compound; space group; system; method; result
LaCuZn12; Fm-3c; -; r2SCAN; "density 7.63 g/cm³; energy above competing phases -28 meV/atom; cohesive energy 2.10 eV/atom; states at Fermi level 0.14 per eV per atom"
DyCuSi(10-12) surface; P6_3/mmc; -; r2SCAN; work function 3.2 eV
BiZr2O2; I4/mmm; -; r2SCAN; "density 8.63 g/cm³; energy above competing phases 67 meV/atom; cohesive energy 6.24 eV/atom; states at Fermi level 0.30 per eV per atom"
TiVMoB6(10-13) surface; P6mm; -; r2SCAN; surface energy 2.0 J/m²
MnTiVO4; P4122; -; r²SCAN+U with independent particles and r²SCAN+U's gap, at long wavelengths; "long-wave birefringence by independent particles 0.017; long-wave refractive index by independent particles 2.68"
TiSnO4; P-42_1m; gap: HSE06, wavelength: 193, period: 100, width: 30, height: 150; r²SCAN with the gap of HSE06, with independent particles; "film's refractive index n at 193 nm 1.90; film's extinction coefficient k at 193 nm 1.02"
In3Te(10-17) surface; R-3m; -; r²SCAN+rVV10; surface energy 0.5 J/m²
CrWO4; C2/m; -; HSE06; theoretical least direct gap 2.02 eV
tantalum arsenide (TaAs); P-6m2; -; r²SCAN+rVV10; "ratio of the second-greatest to the greatest of the three principal plasma energies 0.72; share of sunlight that a flat surface absorbs 51 %; transmittance of daylight through a film 10 nm thick 21 %; plasmonic quality −ε1/ε2 at 633 nm 0.00; reflectance at 633 nm 51 %; contrast of the reflectance between polarisations at 633 nm 6 points"
thorium dinitride (ThN2); Pbca; nonmagnetic calculation; r2SCAN; volume 14 Å³ per atom
LiAlTiO4; P2_12_12_1; -; r²SCANh; formation energy -3.1 eV per atom
KYHf3CN4; R3m; temperature: 300; HSE06; "lattice thermal conductivity in its best direction at 300 K by the Boltzmann equation in HSE06 21.37 W/(m K); mean lattice thermal conductivity with one isotope of each element at 300 K by the Boltzmann equation in HSE06 15.79 W/(m K); share of the heat-carrying phonons' scattering that is by four-phonon collisions at 300 K by the Boltzmann equation in HSE06 8.7 %; free path beyond which half of the heat is carried at 300 K by the Boltzmann equation in HSE06 29.6 nm; lattice thermal conductivity along a at 300 K by the Boltzmann equation in HSE06 21.37 W/(m K); lattice thermal conductivity along b at 300 K by the Boltzmann equation in HSE06 21.37 W/(m K)"
Be4SeO7; P6_3mc; temperature: 300; r2SCAN; lattice thermal conductivity along c at 300 K by the Boltzmann equation in r2SCAN 43.85 W/(m K)
TiGe2O6; Cmmm; -; r2SCAN; "shear modulus 137 GPa; Young's modulus 346 GPa"
Na4Al4Si19; I-43m; -; r2SCAN; formation energy 0.0 eV per atom
manganese silicon nitride (MnSiN2); Pna2_1; -; r2SCAN; magnetic moment 0.0 μB per atom
PbNb2O6; P-3; -; HSE06; theoretical band gap 3.8 eV
cinnabar (mercury sulfide); P3_121; -; r²SCAN+rVV10; "shear modulus 15 GPa; Young's modulus 37 GPa"
SrCu2Be(0001) surface; R-3m; -; r2SCAN; surface energy 0.9 J/m²
Pm3Pd20Ge6; Fm-3m; -; a learned potential, Reuss's bound at 300 K, on a structure that the potential relaxed and DFT didn't; Reuss bulk modulus at 300 K by a learned potential 150.8 GPa
Zn2Pt2GeO8; C2/m; -; HSE06; theoretical least direct gap 2.04 eV
K3WN3; C2/m; -; r2SCAN; "density 4.01 g/cm³; energy above competing phases 74 meV/atom; cohesive energy 4.07 eV/atom"
RbLi2I2Br; Pnma; -; HSE06; theoretical band gap 5.0 eV
calcite-type AlBO3; R-3c; -; HSE06; theoretical band gap 8.0 eV